Simulation summary

tetragonal Hg₃Se₄Sn (space group I4̄2m, tetragonal), under uniaxial strain of +2% in the [100] direction by DFT-PBEsol → elastic strain energy 0.463 meV per atom, uniaxial tensile stress (negative in compression) 0.260 GPa
trigonal Bi₂Ge₂S₅ (space group P3̄m1, trigonal), biaxial ε∥ = +1.2%, (0001) plane by DFT-HSE06 → strong-absorption onset (α = 10 μm⁻¹) 1.747 eV, 589 nm reflectivity 49.72 %, real refractive index (589 nm) 5.542, extinction coefficient at 589 nm 1.137, real refractive index (193 nm) 0.787, extinction coefficient at 193 nm 1.922
CoPt4Ni3Si4 (space group Pm), +3% biaxial strain in the (001) plane by DFT (LDA) → mean density of states in a window of roughly ±0.4 eV centred on EF 0.364 states/eV per atom
cubic Mg₇Sn (space group Fm3̄m, cubic), biaxial ε∥ = +1%, (001) plane by SOGGA11 → mean density of states in a window of roughly ±0.2 eV centred on EF 0.418 states/eV per atom, elastic strain energy 0.866 meV per atom, average in-plane stress (σxx + σyy)/2 (tensile > 0) 0.544 GPa
rhombohedral C₂SiW (space group R3m, rhombohedral), under uniaxial strain of -0.8% in the [11̄00] direction by DFT-PBEsol → average volume per atom 11.5 Å³ per atom
weberite-type La₃NbO₇ (space group Pnma, orthorhombic), biaxial ε∥ = -2.4%, (100) plane by DFT-HSE06 → calculated direct gap Eg,dir 4.372 eV, reciprocal of the direction-averaged inverse hole effective mass 1.954 m_e
orthorhombic Lu₂S₃ (space group Pnma, orthorhombic) by DFT-r2SCAN → electron effective mass 0.43 m_e
orthorhombic Al₂B₂Fe₂Pd (space group Cmmm, orthorhombic) by r²SCAN-L → mean density of states in a window of roughly ±0.2 eV centred on EF 0.337 states/eV per atom, DOS spin polarization near EF 11.01 %, maximum site-projected spin moment 1.295 Bohr magnetons